Calculated properties

When Ni at the Si position (NiSi) in zinc-blende Si0.5Ge0.5 (alloy with ordered site occupancies, energetically preferred defect structure taken separately for each charge) is calculated with r2SCAN meta-GGA (remark: not checked against measurements), the relaxation volume (charge +1, Fermi level at the valence band top) is -4.5 Å³, the relaxation volume (charge +1, Fermi level at the conduction band bottom) is -7.3 Å³, the slope of the formation energy with tensile biaxial strain in the (001) plane (charge +1, Fermi level at the valence band top, minimum over orientations) is -5 meV/%, the slope of the formation energy with tensile biaxial strain in the (001) plane (charge +1, Fermi level at the valence band top, maximum over orientations) is 102 meV/%, the slope of the formation energy with tensile strain under uniaxial stress along [110] (charge +1, Fermi level at the valence band top, minimum over orientations) is -3 meV/% and the slope of the formation energy with tensile strain under uniaxial stress along [110] (charge +1, Fermi level at the valence band top, maximum over orientations) is 49 meV/%. We ran ωB97M-V/SMD//B3LYP-D4 on the H3PO4-assisted hydrolysis of the Si–Si bond in the silicon cluster model SiH(SiH3)F-SiH3 in aqueous solution (plus 3 explicit H2O, etchant conc. 1 M, proceeding associatively) (remark: this method missed its lab check) and found that its electronic energy of the product complex relative to the separated reactants is -121.1 kJ/mol. We ran rev-vdW-DF2 on the band of the torsion of OH bonded to B (one mode per cell) at the reacting site before the step B-O-H* + HfCl4 → B-O-HfCl3* + HCl (earlier: BCl3 binds at O-H and loses Cl as HCl, then H2O replaces the grafted group's Cl with OH, releasing HCl (twice)) on α-cristobalite SiO2(101) with 4.9 single silanols per nm² (1.6 nm² cell) (remark: such values missed their lab check in r2SCAN+rVV10) and found that its harmonic wavenumber is 491 cm-1. When an F atom (bonded to Al of the surface) of reacted CF2 (split into CF (on Al and O) and F (on Al)) on clean amorphous Al2O3 (adsorbate coverage of 0.90 per nm²) is calculated with r2SCAN on r2SCAN+rVV10 geometries (remark: one small patch, and a learned potential made the glass; other products may be lower), the Bader charge of F (ground state) is -0.85 e, the Bader charge of F (with the core hole, counting its charge) is 0.01 e and the adsorbate's gain of Bader electrons with the core hole (which overstates the charge transfer) is 0.15. We ran r2SCAN on HSE06 geometries on Al on Ga's site next to Fe on Ga's site in beta-Ga2O3 (C2/m) (charge +1, spin 2, on the Ga site with 6 O at a mean 2.00 Å and the Ga site with 6 O at a mean 2.00 Å, about C1 symmetry, nucleus: Al with 6 O at 1.87 to 1.99 Å, part of the defect, 3.07 Å from the atom with the most spin) (remark: the ground state is unsure) and found that its quadrupole coupling eQVzz/h of ²⁷Al is 4.97 MHz and its net spin on the atom (in its Voronoi cell) is 0.003 electrons. When polar orthorhombic (Pca21) Hf0.5Zr0.5O2 with Ga on 6.25% of the cation sites and P on 6.25% of the cation sites (stress-free, one quasi-random Hf14Zr14Ga2P2O64 cell) is calculated with r2SCAN+rVV10 (remark: not checked against measurements), the theoretical band gap (counting any defect levels) is 4.30 eV. When a single zirconium atom substituted into the ruthenium lattice 2.3 Å beneath the (10-11) face is calculated with RPBE on rescaled rev-vdW-DF2 geometries (remark: the same calculation in rev-vdW-DF2 missed its lab check on pure metals), the substitution energy (Zr taken from solid Zr, Ru returned to solid Ru) is -0.62 eV and the segregation energy (from the like site 4.4 Å deep, negative if this site is favored) is -0.22 eV. We ran r2SCAN meta-GGA on an O atom (bonded to 2 In and 2 Ga; 3.18 Å from the defect) at interstitial H (charge +1; as a hydroxyl; nearest metals Ga at 2.4 Å, Ga at 2.4 Å, Ga at 2.4 Å, In at 2.8 Å and In at 2.9 Å) in amorphous indium-gallium oxide (2:1 In:Ga) (remark: such values missed their lab check; a learned potential made the glass) and found that its quadrupole coupling C_Q of ¹⁷O is 1.58 MHz and its field-gradient asymmetry η is 0.49. We ran r2SCAN with HSE06 band edges on Au on Al's site in InAl3P4 (P-43m) (an ordered alloy) (remark: spin-orbit coupling matters here, and is left out; less sure for a partly filled d or f shell; a charge may not be stable; the host's gap may be too narrow) and found that its transition level above valence band (+2/+1) is 0.08 eV and its transition level below conduction band (+2/+1) is 2.33 eV. When the ligand transfer F* + HCl → Cl* + HF, which hands Cl to a top Sn atom (originally bonded to 5 O and 1 F) on fluorinated (110) face of rutile-phase SnO2 carrying 9.3 fluorine atoms per square nanometer (1.29 nm² slab cell) is calculated with HSE06-D3(BJ)//r2SCAN+rVV10 (remark: r2SCAN+rVV10 missed its lab check on barriers; sensitive to the slab's thickness), the activation barrier (from the adsorbed state) is 0.97 eV, the transition-state energy (relative to the separated reactants) is 0.65 eV, the reverse barrier (from the adsorbed products) is 1.34 eV and the overall barrier (largest rise from any state to a later one, desorption included) is 0.97 eV. We ran DFT (PBEsol) on the Ag solute atom at the (111) surface of Co (Fm-3m) (Ag dopant occupying a surface Co lattice site in the middle of the terrace, one dopant per 7.3 Å step length, non-reconstructed (332) vicinal slab, 11.3 Å terraces, close-packed B-step with a triangular microfacet) (remark: converged only to about 0.04 eV) and found that its change in the work function from the clean surface's is -0.01 eV. We ran RPBE on r2SCAN+rVV10 geometries on a shorted capacitor of polar (Pca21) Hf0.5Zr0.5O2 (001) on Ti-ended TiN(111) and under Ta(110) (8 cation planes thick, ordered alloy, rock-salt TiN and bcc Ta strained to fit the film, abrupt single-domain model, polarization counted from cubic fluorite, polarized toward the top interface) (remark: the same calculation in HSE06 missed its lab check) and found that its electron barrier (interface that the polarization points away from) is 0.87 eV, its electron barrier (interface that the polarization points toward) is 1.53 eV, its hole barrier (interface that the polarization points away from) is 3.30 eV and its hole barrier (interface that the polarization points toward) is 2.64 eV. We ran ωB97X-D3(BJ) on the transition state of the gas-phase protolysis Rh(C2H4)2Cp + CH3CH2OH → Rh(CH3CH2O)(C2H4)2 + CpH (on the S = 0 spin surface) and found that its H-C distance (forming bond) is 1.23 Å and its H-C Mayer bond order (forming bond) is 0.67. When the W monomer on Al(111) with a quarter of the first-layer atoms replaced by Ru is calculated with transition-state theory on PBEsol with r2SCAN+rVV10's prefactor (remark: not checked against measurements; a lower route may have been missed; a lower site may have been missed; the adatom is metastable, as it's lower once it enters or rearranges the surface; the adatom is partly embedded, or the surface buckles under it; probably depends on the cell's size; functionals disagree on its spin; the added element's arrangement is assumed; the prefactor is assumed, and may be tenfold off; only a scale, as the barrier is under 3 kT), the rate per path of exchange with a surface atom (25 °C) is 1e+12 s⁻¹, the rate per path of exchange with a surface atom (100 °C) is 1.4e+12 s⁻¹, the rate per path of exchange with a surface atom (250 °C) is 2.1e+12 s⁻¹ and the rate per path of exchange with a surface atom (400 °C) is 2.7e+12 s⁻¹. When a dangling bond on an As atom bonded to one Al, one Ga and one In, near the interface of Al2O3 with As-terminated In0.5Ga0.5As(001) (1.1 Å into the In0.5Ga0.5As from interface 1, the upper As-terminated (001) face of In0.5Ga0.5As against Al2O3, total charge 0, reaction: As-H + H2O → As-OH + H2) is calculated with r2SCAN meta-GGA (remark: one path at one site in one model; an end point may not be fully relaxed; may include a change elsewhere in the stack; the path dips below its end; not checked against measurements), the energy of the final state relative to the neutral passivated site alone and H2O in the gas is 1.22 eV. We ran HSE06 on r2SCAN geometries on an O atom (neighbours Ga at 1.85 Å (which has 4 O), Zn at 1.94 Å (4 O), In at 2.05 Å (2 O); 3.57 Å from the defect) at an O vacancy holding one H (charge 0; as H on metal; the missing O was bonded to 1 In and 2 Zn; nearest metals Zn at 1.8 Å, Zn at 1.9 Å, In at 2.5 Å, Zn at 2.8 Å and In at 3.0 Å) in a-InGaZnO (In:Ga:Zn = 1:1:4) (remark: not checked against measurements; a learned potential made the glass; this form is never the stable one in HSE06) and found that its isotropic ¹⁷O hyperfine coupling is -43.1 MHz, its principal ¹⁷O hyperfine value (smallest in size) is -23.1 MHz, its principal ¹⁷O hyperfine value (middle in size) is -23.1 MHz and its principal ¹⁷O hyperfine value (largest in size) is -83.2 MHz. We ran r2SCAN+rVV10 on the removal of one surface atom as ZrCl4(g) on OH-covered m-ZrO2(001) with 7.5 nm⁻² bridge-bonded OH, after one-for-one Cl-for-OH exchange of 7.5 OH nm⁻² (1.07 nm² slab cell) (remark: not checked against measurements; an upper bound) and found that its removal energy (at the easiest site found, with any ligands taken from the surface) is 3.29 eV. We ran r2SCAN meta-GGA on a W–Ba defect pair (WHf–BaHf) in baddeleyite-type HfO2 (in the q = 0 charge state) (remark: such values missed their lab check, which had only other elements) and found that its initial-state Hf 4f binding-energy shift from the perfect crystal (one atom 4.4 Å from the defect's centre) is 0.05 eV. When HCl adsorbed on the H-precovered (6.6 nm⁻²), Al/Co-terminated CoAl(110) surface (slab cell with a surface area of 0.91 nm²) is calculated with RPBE//rev-vdW-DF2 (remark: the same calculation in rev-vdW-DF2 missed its lab check on clean surfaces), the adsorption energy (negative if bound) is -0.03 eV and the change in adsorption energy from the clean surface (positive if weaker) is -0.02 eV. We ran harmonic transition-state theory on rev-vdW-DF2 on ligand elimination from Al(CH3CH(CH2)CH3)3* to Al(CH3CH(CH2)CH3)2* + CH3CH(CH2)CH3* on the CH2CHCH2-covered (1.8 per nm²) Al/Ni-terminated (110) face of NiAl (slab cell with a surface area of 1.64 nm²) (remark: this method missed its lab check on clean surfaces' barriers; the barrier may be too high, as the path starts above the reactants' lowest state; the saddle has no imaginary mode on a rigid slab; the layer rearranges into a higher form than its reference, and a lower one may exist; may be too fast, as any rise to the separated fragments isn't counted) and found that its log10 of the forward rate constant in s⁻¹ (200 °C) is 6.3, its log10 of the forward rate constant in s⁻¹ (300 °C) is 7.3 and its log10 of the forward rate constant in s⁻¹ (400 °C) is 7.9. We ran binary-encounter-Bethe (BEB) theory on Hartree-Fock orbitals with an ωB97M-V threshold on gaseous Ti(OMe)3(OSiMe3) (name: trimethoxo(trimethylsiloxo)titanium) (remark: not checked against measurements) and found that its peak total electron-impact ionization cross section is 28.7 Å² and its electron energy at the peak of the ionization cross section is 82 eV. When P at the Si position (PSi) in Si2N2O (Cmc2_1) (M_tot = 0 μ_B at q = +1, M_tot = 1 μ_B at q = 0) is calculated with r2SCAN meta-GGA (remark: one charge is never the lowest (negative U); such barriers missed their lab check, and real ones can be far lower), the classical capture barrier from the configuration-coordinate curves (hole capture at charge 0) is 0.54 eV. When an O atom (bonded to 3 In and 1 Ga at 1.97 to 2.22 Å) in a-InGaZnO (In:Ga:Zn = 3:2:1) (undefected host, quenched structure no. 4) is calculated with r2SCAN with semicore states (remark: such values missed their lab check; a learned potential made the glass), the quadrupole coupling C_Q of ¹⁷O is 2.40 MHz. When an ordered monolayer of the thiol C6H6S (R-SH → RS* + ½ H2, R = phenyl) on bare ZrN(100) (4.77 molecules per nm², 2 per cell) is calculated with optB88-vdW on rev-vdW-DF2 geometries (remark: this kind of calculation missed its lab check; such changes were mostly too negative; noisy by about 0.05 eV), the change in work function on coating is 0.94 eV.